Crystal & System & Functional & Remark & Result \\
\hline
OSiO adsorbed on Al/Rh-terminated RhAl(110) & - & RPBE//rev-vdW-DF2 & the same calculation in rev-vdW-DF2 missed its lab check & formation energy (against H2O(g), SiH4(g) and H2(g)) -1.60 eV \\
substitutional Cl at the O site in amorphous InGaZnO$_{4}$ & at an O site originally bonded to Ga at 1.90 Å, Zn at 2.13 Å, In at 2.18 Å, In at 2.25 Å, Fermi level at the conduction band minimum, against ½Cl2 and ½O2 & DFT-r2SCAN & a learned potential made the glass; not checked against measurements; one site in one model; includes a lasting rearrangement of the glass & formation energy (charge +1) 1.32 eV \\